DFT results

Within r²SCAN, δ′-O3SiSr (at 600 K) is found to have a cubic forces at classical thermal displacements percent of harmonic of 20, a four phonon percent of heat carrying phonons scattering of 18 and a tunnelling percent of conductivity of 41. Sr2ZrTiO6 (space group I4/m) was studied in r²SCAN, where its energy above hull equals 14 meV/atom, its cohesive energy equals 6.61 eV/atom and its density equals 5.28 g/cm³. Within r²SCAN, monoclinic AlBBaO4 (space group Cm, no. 8) is found to have a refractive indices for light polarised (at θ = 43° from z and φ = 180° from x) of 1.673, a refractive indices for light polarised (at θ = 47° from z and φ = 0° from x) of 1.697 and a refractive indices for light polarised (along b) of 1.699. Within r²SCAN with spin–orbit coupling, mobile holes (h⁺) in tetragonal N2Sr6Te3 (space group I4/mmm, no. 139) (remark: The undoped crystal's own electrons and holes change the coefficient by 10 μV/K or more up to 10¹⁸ per cm³ at 900 K, and the second set's often at heavier doping and lower temperature too. Those values hang on the gap, and on giving electrons and holes the same relaxation time. r2SCAN usually makes a gap too narrow. HSE06 gives these bands a gap of 1.59 eV) is found to have a Seebeck coefficient at 900 K (doping 1e+18 per cm³) of 403 μV/K, a Seebeck coefficient at 900 K (doping 1e+19 per cm³) of 581 μV/K, a Seebeck coefficient at 900 K (doping 1e+20 per cm³) of 390 μV/K and a Seebeck coefficient at 900 K (doping 1e+21 per cm³) of 202 μV/K. Within r²SCAN+rVV10, SiS (space group Cmc21) is found to have a highest phonon frequency of 597 cm-1, a mean phonon frequency of 305 cm-1, a Debye temperature of the mean phonon frequency of 585 K, a widest phonon gap of 0 cm-1, a zero point energy of 56.7 meV/atom and an isochoric specific heat at 298 K of 0.671 J/(g K). Within HSE06 with spin–orbit coupling, electrons in PtS (space group P42/m) is found to have a highest power factor over relaxation time (300 K) of 7.2 ×10¹⁰ W/(m K² s), a highest power factor over relaxation time (600 K) of 23 ×10¹⁰ W/(m K² s) and a highest power factor over relaxation time (900 K) of 41 ×10¹⁰ W/(m K² s). Within HSE06 with spin–orbit coupling, electrons in the conduction band of monoclinic gallium aluminum arsenide (GaAl2As3) (space group Cc, no. 9) is found to have a highest power factor over relaxation time (300 K) of 10 ×10¹⁰ W/(m K² s), a highest power factor over relaxation time (600 K) of 41 ×10¹⁰ W/(m K² s) and a highest power factor over relaxation time (900 K) of 82 ×10¹⁰ W/(m K² s). TiO2(B) (space group C2/m) was studied in r²SCAN, where its isochoric specific heat at 298 K equals 0.689 J/(g K). Within r²SCAN+rVV10, Te2SeO7 (space group Pmn21) (at 300 K) is found to have a frequency below which heat is carried (50%) of 39 cm-1 and a frequency below which heat is carried (90%) of 202 cm-1. Within r²SCAN with spin–orbit coupling, electrons in the conduction band of orthorhombic Ca2ClO4P (space group Pbcm, no. 57) is found to have a Seebeck coefficient at 900 K (doping 1e+18 per cm³) of -565 μV/K, a Seebeck coefficient at 900 K (doping 1e+19 per cm³) of -368 μV/K, a Seebeck coefficient at 900 K (doping 1e+20 per cm³) of -183 μV/K and a Seebeck coefficient at 900 K (doping 1e+21 per cm³) of -62 μV/K. Within r²SCAN, tetragonal Hf2La2O5S2 (space group I4/mmm, no. 139) (at 300 K) is found to have a lattice thermal conductivity within one 100 nm grain (a) of 7.5 W/(m K), a lattice thermal conductivity within one 100 nm grain (b) of 7.5 W/(m K) and a lattice thermal conductivity within one 100 nm grain (c) of 2.3 W/(m K). Within r²SCAN and r²SCAN+rVV10, trigonal H6Na2O6Pt (space group P-3, no. 147) is found to have a highest polar longitudinal frequency of 3611 cm-1. Within r²SCAN with spin–orbit coupling, mobile holes (h⁺) in trigonal mercury arsenide (HgAs2) (space group P-3m1, no. 164) (remark: The undoped crystal's own electrons and holes change the coefficient by 10 μV/K or more up to 10¹⁸ per cm³ at 300 K, up to 10¹⁹ at 600 K and up to 10²⁰ at 900 K, and the second set's often at heavier doping and lower temperature too. Those values, of which some even have their sign reversed, hang on the gap, and on giving electrons and holes the same relaxation time. r2SCAN usually makes a gap too narrow. HSE06 gives these bands a gap of 0.26 eV) is found to have a Seebeck coefficient at 300 K (doping 1e+18 per cm³) of 248 μV/K, a Seebeck coefficient at 300 K (doping 1e+19 per cm³) of 257 μV/K, a Seebeck coefficient at 300 K (doping 1e+20 per cm³) of 95 μV/K and a Seebeck coefficient at 300 K (doping 1e+21 per cm³) of 19 μV/K. Within r²SCAN, trigonal Al2Cs2O7Sb2 (space group P-3m1, no. 164) (remark: without LO-TO splitting) is found to have a highest zone-center phonon of 1018 cm⁻¹. Within r²SCAN, tetragonal uranium ruthenium carbide (U2RuC2) (space group I4/mmm, no. 139) is found to have a volume of 15 Å³ per atom. Within HSE06, monoclinic rubidium chromium chloride (RbCrCl3) (space group C2/c, no. 15) is found to have an electronic permittivity of 2.87, a refractive index of 1.69, a birefringence of 0.084, a reflectance below the gap of 0.066 and an electronic polarisability of 11.9 Å³ per formula unit.